Simulation summary

In2Ga3P4Sb (Cm) by GGA-PBEsol => volume per atom 24 Å3/atom